Simulation summary

With DFT-PBEsol, we obtain for HAlO₂ in Pnma, No. 62 (constrained to the HGaO₂ lattice) a softest optical mode frequency at q = 0 (negative if unstable) of 140.3 1/cm, a ⟨ε∞⟩ of 3.161 and an orientationally averaged refractive index in the long-wavelength limit of 1.778. When unstrained HAlO2 (diaspore, Pnma) is measured, the refractive index is 1.75 (at 589 nm). Calculations on a sheet of WSSe (-1% biaxial strain in its plane) with DFT-PBEsol yield a softest optical mode frequency at q = 0 (negative if unstable) of 203.3 1/cm. Calculations on Cd₃SSeTe in P3m1, No. 156 with Stillinger-Weber (force field) yield a softest optical mode frequency at q = 0 (negative if unstable) of 54.05 1/cm. Calculations on Mg₃ZnO₄ in Pmmm, No. 47 (uniaxial strain ε = -3% along [100]) with DFT-PBEsol yield a softest optical mode frequency at q = 0 (negative if unstable) of 160.4 1/cm and a ⟨ε∞⟩ of 3.597. With MACE-MPA-0 (machine-learned potential), we obtain for PbAl₂TiO₆ in I4̄2m, No. 121 a softest optical mode frequency at q = 0 (negative if unstable) of -308.9 1/cm. Calculations on Ta3NbC4 in Pmmm with PET-OMAD-S (machine-learned potential) yield a softest optical mode frequency at q = 0 (negative if unstable) of 81.02 1/cm. Calculations on BaTi₂SnO₆ in Fm3̄m, No. 225 with DFT-PBEsol yield a softest optical mode frequency at q = 0 (negative if unstable) of -174.1 1/cm. With DFT-PBEsol, we obtain for YSc₂InAs₄ in I4/mmm, No. 139 a softest optical mode frequency at q = 0 (negative if unstable) of -29.66 1/cm. With PBE+D3, we obtain for ZnGeN₂ in P3m1, No. 156 (constrained to the ZnSiN₂ lattice) a softest optical mode frequency at q = 0 (negative if unstable) of 96.91 1/cm. Calculations on GaAl₂As₃ in P3m1, No. 156 with DFT (LDA) yield a softest optical mode frequency at q = 0 (negative if unstable) of 61.20 1/cm. With PET-MAD-S 1.6 (machine-learned potential), we obtain for InBAsSb in R3m, No. 160 a softest optical mode frequency at q = 0 (negative if unstable) of 27.35 1/cm. Calculations on AlBNAs in R3m (-2.25% biaxial strain in the (10-10) plane) with DFT-PBEsol yield a softest optical mode frequency at q = 0 (negative if unstable) of 140.7 1/cm.